First-principles data

According to r2SCAN meta-GGA, B at the Si position (B(Si)) (site 3 of 4) in SiO2 (silicon(IV) oxide) (space group P21/c) (1-in-16 replacement) has a calculated widest gap near the Fermi level of 5.883 eV and a calculated gap between filled and empty levels of 0.346 eV. When undoped SiO2 (amorphous) is measured, the band gap is 9.1 eV.
According to DFT (PBEsol), the HfN2Sc(110) surface (space group P4/mmm) (thickness t = 4.5 Å) has a work function of 2.23 eV.